Simulation summary

compound, space group, method, result
Ga2Nb5Sn, Fmmm, r²SCAN, ε2^inter(3 eV) 17; ε2^inter(5 eV) 8.5
ScWCr4, F-43m, r²SCAN, bandgap calculated with spin–orbit coupling (SOC) 0.00 eV